Calculated properties

Cu$_2$TiTe$_3$ (C2/m, #12)
functional: HSE06 + SOC
hole mass in the heaviest direction: 2.1 m_e
hole density of states mass: 0.68 m_e
effective density of valence states at 300 K: 1.4e+19 per cm³

Cu3AsO4 (I-42m)
functional: HSE06 + SOC
hole mass in the heaviest direction: 6.5 m_e
hole density of states mass: 6.1 m_e
effective density of valence states at 300 K: 3.8e+20 per cm³

gamma-Ti3O5 (C2/c)
functional: HSE06 hybrid DFT
hole mass in the heaviest direction: 5.6 m_e
hole density of states mass: 1.0 m_e
effective density of valence states at 300 K: 2.6e+19 per cm³

α-Bi$_2$Te$_3$
functional: HSE06 + SOC
hole mass in the heaviest direction: 0.34 m_e
hole density of states mass: 0.62 m_e
effective density of valence states at 300 K: 1.2e+19 per cm³
measured: hole mass = 0.21 m_e (300 K)

PtO (P42/mmc)
functional: HSE06 + SOC
hole mass in the heaviest direction: 2.3 m_e
hole density of states mass: 0.49 m_e
effective density of valence states at 300 K: 8.7e+18 per cm³

BiSb$_3$Te$_6$ (R3m, #160)
functional: HSE06 + SOC
hole mass in the heaviest direction: 0.30 m_e
hole density of states mass: 0.53 m_e
effective density of valence states at 300 K: 9.8e+18 per cm³

Sb$_2$Te$_2$S (R$\bar{3}$m, #166)
functional: HSE06 + SOC
hole mass in the heaviest direction: 0.12 m_e
hole density of states mass: 0.076 m_e
effective density of valence states at 300 K: 5.3e+17 per cm³

Bi3AsTe6 (R3m)
functional: HSE06 + SOC
hole mass in the heaviest direction: 0.33 m_e
hole density of states mass: 0.63 m_e
effective density of valence states at 300 K: 1.3e+19 per cm³

Bi$_4$As$_2$S$_3$ (P$\bar{3}$m1, #164)
functional: HSE06 + SOC
hole mass in the heaviest direction: 10 m_e
hole density of states mass: 1.9 m_e
effective density of valence states at 300 K: 6.5e+19 per cm³

BiIrO4 (P21/c)
functional: HSE06 hybrid DFT
hole mass in the heaviest direction: 1.9 m_e
hole density of states mass: 2.4 m_e
effective density of valence states at 300 K: 9.3e+19 per cm³

CuGePS (R3m, #160)
functional: HSE06 + SOC
hole mass in the heaviest direction: 1.1 m_e
hole density of states mass: 0.96 m_e
effective density of valence states at 300 K: 2.4e+19 per cm³